[PBEsol] D023 MgAg3 (space group I4/mmm): intrinsic resistivity at 300 K = 4 micro-ohm cm
[PBE with independent particles and HSE06's gap, at 589 nm] K3ICl4 (space group P-3m1, trigonal), gap: HSE06, wavelength: 589, thickness: 500: real refractive index (589 nm) = 1.69, optical anisotropy Δn (589 nm) = 0.392
[a learned potential, harmonic, on a structure that the potential relaxed and DFT didn't] Ba3Ge4 (space group Immm, orthorhombic): frequency of the softest zone-centre optic mode with a machine-learning interatomic potential (negative when imaginary) = -32 cm⁻¹, highest zone-centre mode wavenumber from an ML force field neglecting LO/TO splitting = 224 cm⁻¹, lowest phonon frequency at cell-doubling wavevectors from a machine-learning potential (negative if imaginary) = -69 cm⁻¹, MLIP minimum phonon frequency ω_min (negative if imaginary, otherwise 0) = -69 cm⁻¹, highest phonon wavenumber calculated with a machine-learning force field = 225 cm⁻¹
[r2SCAN] OsPTe (space group P21/c, monoclinic), temperature: 300: κ_L along the highest-κ direction at 300 K (r2SCAN, BTE) = 35.92 W/(m·K), direction-averaged phonon thermal conductivity of the isotopically pure crystal at 300 K from the Boltzmann transport equation with r2SCAN = 34.60 W/(m·K), r2SCAN BTE 4ph share of heat-carrying phonon scattering at T = 300 K = 2 %, mean free path above which phonons carry half of the heat at 300 K (Boltzmann transport, r²SCAN) = 164.1 nm